An inhibitor layer of HCOOH (bound by HCOOH → CHO2* + ½ H2) on bare Cu(111) slab (1.48 nm² periodic slab, molecular surface concentration 0.7 nm⁻²) was studied in r2SCAN+rVV10, where its mean length of the O-Cu bonds to the surface equals 1.98 Å, its mean Bader charge of a molecule's largest adsorbed fragment equals -0.66 e and its change in the cell's dipole moment from the uninhibited surface (positive if its positive end points outward) equals 0.10 e Å.